Calculated properties

CuBaSF (space group P4/nmm, No. 129) by r2SCAN shifted to the HSE06 gap -> direct absorption onset at α = 1 μm⁻¹ 2.96 eV, calculated absorption onset relative to the band gap 0.20 eV, direct absorption onset at α = 10 μm⁻¹ 3.60 eV, coefficient of direct absorption for 589 nm light 0.00 per μm, maximum theoretical PV efficiency for a 0.5-micrometer-thick absorber (direct absorption only) 5.0 %